1. monoclinic C$_{12}$H$_{8}$Cu$_{2}$N$_{4}$S$_{3}$ (P2/c): r2SCAN+rVV10 energy of exfoliation 14.3 meV/Å², energy of exfoliation 36 meV/atom, monolayer ionization energy 4.26 eV, monolayer EA 3.07 eV